Simulation summary

[DFT-r2SCAN] amorphous InGaZnO4 (a-InGaZnO4), O atom (of a hydroxyl; neighbours In at 2.09 Å (which has 5 O), Zn at 2.09 Å (4 O), In at 2.27 Å (6 O); H at 1.001 Å; 1.0 Å from the defect) at interstitial H (charge +1; as a hydroxyl; nearest metals In at 2.4 Å, In at 2.7 Å, Zn at 2.8 Å, Ga at 2.8 Å and In at 2.9 Å) (remark: not checked against measurements; a learned potential made the glass; without the cell's charged background, about 0.2 eV higher per unit of positive charge; with the core hole its sign may differ): O 1s BE shift (initial state only) vs. mean O BE of the defect-free film = 0.99 eV, initial-state contribution to the O 1s binding energy shift, referenced to the same atom with no defect present = 1.60 eV